DFT results

[transition-state theory on r2SCAN+rVV10] clean Ru(0001) surface, methoxo(methyl)bis(methylcyclopentadienyl)hafnium adsorbed on a full inhibitor layer of acetic acid (bound by AcOH → C2H3O2* + ½ H2; 7.6 per nm²), less one molecule per cell,, 1.57 nm² supercell (remark: not checked against measurements; with estimated vibrations): decadic logarithm of the molecular desorption rate constant in s⁻¹ at 150 °C = 12.7